Computed values

Crystal	System	Method	Remark	Vertical ionization energy [eV]	Adiabatic ionization energy [eV]	Vertical electron affinity [eV]	Adiabatic electron affinity [eV]	Anion vertical detachment energy [eV]
gaseous Ge(OEt)3	name: triethoxogermanium	ωB97M-V//ωB97X-D3(BJ)	not checked against measurements	8.11	6.75	1.59	2.68	3.47